Simulation summary

Task: estimate the r²SCAN result for Ca2Rh3IrGe4 in No. 115.
Answer: position of the reflectivity dip 440 nm and reflectivity at the bottom of the spectral dip 39 %

Task: estimate the r²SCAN result for MgCoAl5 in No. 123.
Answer: position of the reflectivity dip 430 nm and reflectivity at the bottom of the spectral dip 60 %

Task: estimate the r²SCAN result for Sc2CoZn in No. 123.
Answer: position of the reflectivity dip 410 nm and reflectivity at the bottom of the spectral dip 41 %

Task: estimate the r²SCAN result for Hf4CuIn in No. 123.
Answer: position of the reflectivity dip 690 nm and reflectivity at the bottom of the spectral dip 50 %

Task: estimate the r²SCAN result for CmPt2 in No. 227.
Answer: position of the reflectivity dip 510 nm and reflectivity at the bottom of the spectral dip 51 %

Q: What does r²SCAN give for ZrNbSi in No. 62?
A: The position of the reflectivity dip is 400 nm and the reflectivity at the bottom of the spectral dip is 45 %.

Q: What does r²SCAN give for ErNi2Al3 in No. 191?
A: The position of the reflectivity dip is 440 nm and the reflectivity at the bottom of the spectral dip is 41 %.

Task: estimate the r²SCAN result for Sc8P3S4 in C2/m.
Answer: position of the reflectivity dip 520 nm and reflectivity at the bottom of the spectral dip 26 %

Q: What does r²SCAN give for ScRu2Ga in No. 123?
A: The position of the reflectivity dip is 560 nm and the reflectivity at the bottom of the spectral dip is 32 %.

Task: estimate the r²SCAN result for AlB2-type BaGa2 in P6/mmm.
Answer: position of the reflectivity dip 600 nm and reflectivity at the bottom of the spectral dip 23 %

Task: estimate the r²SCAN result for ordered Zr0.2Ti0.8Mn in No. 123.
Answer: position of the reflectivity dip 550 nm and reflectivity at the bottom of the spectral dip 43 %

Task: estimate the r²SCAN result for Y6CuAu5 in Cmmm.
Answer: position of the reflectivity dip 430 nm and reflectivity at the bottom of the spectral dip 30 %

Task: estimate the r²SCAN result for SrMg2Zn2 in C2/m.
Answer: position of the reflectivity dip 530 nm and reflectivity at the bottom of the spectral dip 59 %

Task: estimate the r²SCAN result for Hf3In4 in P4/mbm.
Answer: position of the reflectivity dip 740 nm and reflectivity at the bottom of the spectral dip 54 %

Task: estimate the r²SCAN result for WIr in No. 123.
Answer: position of the reflectivity dip 560 nm and reflectivity at the bottom of the spectral dip 54 %

Task: estimate the r²SCAN result for FeCoIr2Be2Si2 in No. 115.
Answer: position of the reflectivity dip 460 nm and reflectivity at the bottom of the spectral dip 43 %